Computed values

We ran r²SCAN on fluorine at a coherent Σ3 (111)[1-10] twin boundary in face-centered cubic rhodium (1.33 solute atoms per nm²) (remark: this method missed its lab check) and found that its energy change on moving the solute from its most stable bulk Rh site to the most stable segregation site (negative if bound) is -0.17 eV.